r²SCAN+rVV10 run on orthorhombic BaB2Se6 in Cmce finished: net magnetic moment = 0.00 μB per atom
r²SCAN+rVV10 run on tetragonal CrSI in P4_2/mmc finished: density = 4.84 g/cm³, cohesive energy = 3.59 eV/atom
r2SCAN meta-GGA run on orthorhombic Ca7GeN6 in Pbcn finished: electronic permittivity = 5.58, lowest optical vibration = 74 cm⁻¹, highest vibration at Γ, with the longitudinal shift = 715 cm⁻¹, polar coupling factor 1/ε∞ − 1/ε0 = 0.126
r²SCAN+rVV10 run on NaTaSeF4 in Pm finished: volume = 17.6 Å³ per atom
r²SCAN+rVV10 run on tetragonal BaIn4Sn4 in I4/mmm finished: net magnetic moment = 0.00 μB per atom
r2SCAN meta-GGA run on triclinic Zn2PO4 in P-1 finished: density = 3.68 g/cm³, energy above competing phases = 55 meV/atom, cohesive energy = 4.45 eV/atom
r2SCAN meta-GGA run on Nb2FeH2 in I4/mmm finished: formation energy = -0.14 eV per atom
r²SCAN+rVV10 run on monoclinic Nb5As2I8 in C2/m (remark: the magnetic order is undecided) finished: net magnetic moment = 0.07 μB per atom